Ra2Cu2CmNbO8 (P4/mmm) by r2SCAN → ΔE to next VB (same spin) 0.16 eV
Rb₂Pb(SeO₃)₂ (R3̄m) by r2SCAN → average volume per atom 19 Å³/atom
C₆H₂₀N₃O₈P (P2₁) by r2SCAN+rVV10 → electron effective mass 27.00 m_0
zirconium nickel phosphide (Zr₄NiP) (P4/mcc) by r2SCAN → CIE 1976 lightness 80, a* -1, b* 5, C* value in CIELAB color space 5
intermetallic Rh₂AuBe₃ (P4/mmm) by r2SCAN → 400–700 nm absorption cross section per volume of a sphere in water in the small-particle limit 17 μm²/μm³, 700–1350 nm absorption cross section per volume of a sphere in water in the small-particle limit 5.8 μm²/μm³
intermetallic CaAu₄Ga₂ (I4/mmm) by r2SCAN → unscreened Drude plasma frequency ħω_p 5.77 eV, lowest principal unscreened plasma frequency 5.22 eV, lowest plasmon frequency 10.73 eV, −ε_1/ε_2 at 633 nm 1.1, solar absorptance of an opaque sample 25 %, luminous transmittance T_lum for a 10 nm thin film 25 %
BaNb₃O₇N (Cm) by HSE06 → computed E_g 2.5 eV
LaIrBr (P-3m1) by r2SCAN+rVV10 → spectral position of the reflectivity minimum 470 nm, reflectivity at the dip 33 %
LiPuBr3 (P21/m) by r2SCAN+rVV10 → magnetic polarization J 0.48 T
gadolinium copper silicide (GdCu₂Si₂) (I4/mmm) by r2SCAN → free-carrier plasma frequency 4.77 eV, r.m.s. Fermi speed 7.67 ×10⁵ m/s, ρλ 17.1 ×10⁻¹⁶ Ω m², minimum plasma energy ħω_p 4.73 eV, largest principal plasma frequency 4.79 eV, electrical resistivity times electron mean free path (ρ·λ) for transport along the best axis 15.8 ×10⁻¹⁶ Ω m²
actinium thorium telluride (AcThTe₆) (Amm2) by r2SCAN+rVV10 → spectral reflectance R(λ) at 450 nm 31 %, spectral reflectance R(λ) at 550 nm 36 %, spectral reflectance R(λ) at 633 nm 49 %, spectral reflectance R(λ) at 650 nm 52 %
magnesium niobium oxide (Mg₄Nb₂O₉) (P3̄c1) by r2SCAN shifted to the HSE06 gap → n(0) 1.96, electronic dielectric constant 3.85, RI at 589 nm 2.00, optical birefringence (λ → ∞) 0.067, birefringence (λ = 589 nm) 0.073, V-number 36
strontium rhodium tin oxide (Sr₂RhSnO₆) (P2₁/c) by HSE06 → computed E_g 1.5 eV
K2SO3 (P-3m1) by r2SCAN → ΔE(VB1–VB2) 0.03 eV
Ba3Pt8Ga (R3m) by r2SCAN → free-carrier plasma frequency 3.21 eV, r.m.s. Fermi speed 5.06 ×10⁵ m/s, ρλ 25.2 ×10⁻¹⁶ Ω m², minimum plasma energy ħω_p 3.09 eV, largest principal plasma frequency 3.27 eV, electrical resistivity times electron mean free path (ρ·λ) for transport along the best axis 23.5 ×10⁻¹⁶ Ω m²
intermetallic MgHf₃Ni₈ (R3m) by r2SCAN → average partial charge on magnesium by Bader partitioning 1.56 e, average partial charge on hafnium by Bader partitioning 1.46 e, average partial charge on nickel by Bader partitioning -0.74 e
nickel copper antimonide (NiCuSb₄) (P2₁/c) by r2SCAN → Sb 5p orbital occupancy per atom 3.3, barycentre of the filled part of the Sb 5p band referenced to the Fermi energy -3.25 eV
intermetallic YMg₂Rh₂ (P4/mbm) by r2SCAN → 400–700 nm absorption cross section per volume of a sphere in water in the small-particle limit 13 μm²/μm³, 700–1350 nm absorption cross section per volume of a sphere in water in the small-particle limit 6.2 μm²/μm³
Ba2PtCuZn6 (R-3m) by r2SCAN → free-carrier plasma frequency 2.88 eV, r.m.s. Fermi speed 3.58 ×10⁵ m/s, ρλ 23.4 ×10⁻¹⁶ Ω m², minimum plasma energy ħω_p 2.77 eV, largest principal plasma frequency 2.94 eV, electrical resistivity times electron mean free path (ρ·λ) for transport along the best axis 22.9 ×10⁻¹⁶ Ω m²
silver scandium telluride (AgScTe₂) (R3m) by r2SCAN+rVV10 → second-order elastic constant C11 74.6 GPa, second-order elastic constant C12 33.2 GPa, second-order elastic constant C13 43.9 GPa, second-order elastic constant C33 105 GPa, second-order elastic constant C44 9.4 GPa, second-order elastic constant C14 -3.6 GPa
copper nickel cobalt selenide (CuNiCo₄Se₈) (F4̄3m) by r2SCAN → density of states at the Fermi energy 0.54 per eV per atom
intermetallic TaVCo₂ (P4/mmm) by r2SCAN → magnitude of C_Q(V) 1.08 MHz, highest zero-field quadrupole resonance frequency of the V nuclei 0.231 MHz, V_zz at the Co nucleus -0.26 ×10²¹ V/m², asymmetry parameter η of the Co EFG tensor 0.00, magnitude of C_Q(Co) 2.61 MHz, highest zero-field quadrupole resonance frequency of the Co nuclei 0.559 MHz
La3As2Te (P-3m1) by r2SCAN+rVV10 → ε′(633 nm) 10, imaginary part of the relative permittivity at 633 nm 3.2
Pb(PF6)Br (P1) by r2SCAN shifted to the HSE06 gap → threshold energy for direct absorption of 1 per micrometer 4.78 eV, computed absorption onset energy minus bandgap 0.15 eV, threshold energy for direct absorption of 10 per micrometer 4.80 eV, direct absorption coefficient at 589 nm 0.00 per μm, ideal solar conversion efficiency of a 0.5 micron thick PV cell without phonon-assisted absorption 0.0 %
intermetallic MgAg₄Ga₄ (C2/m) by r2SCAN → width of the hyperbolic frequency range 0.00 eV, average imaginary part of the interband relative permittivity (800–2500 nm) 58
YbBi₂O₄Cl (P4/mmm) by r2SCAN → average partial charge on ytterbium by Bader partitioning 2.20 e, average partial charge on bismuth by Bader partitioning 1.89 e, average partial charge on oxygen by Bader partitioning -1.30 e, average partial charge on chlorine by Bader partitioning -0.78 e
Fe2HBr8 (C2/m) by r2SCAN+U+rVV10 → heat of formation -0.4 eV atom⁻¹
Ge₃Ir₂Te₃ (R3̄) by r2SCAN → electron effective mass in the ab plane 0.34 m_0, effective electron mass in the c direction 0.29 m_0
AgMn2Se4 (P2/m) by HSE06 → computed E_g 0.0 eV
K12O3SI4 (Im-3m) by r2SCAN+rVV10 → average partial charge on potassium by Bader partitioning 0.79 e, average partial charge on oxygen by Bader partitioning -1.53 e, average partial charge on sulfur by Bader partitioning -1.52 e, average partial charge on iodine by Bader partitioning -0.84 e
Cs2Ce2SeS3 (P3m1) by r2SCAN+rVV10 → electron effective mass in the ab plane 1.4 m_0, effective electron mass in the c direction 1.1 m_0
cesium manganese telluride (Cs₂MnTe₃) (Cmcm) by r2SCAN+rVV10 → avg. Bader vol. (Cs) 41.3 Å³, avg. Bader vol. (Mn) 15.4 Å³, avg. Bader vol. (Te) 48.7 Å³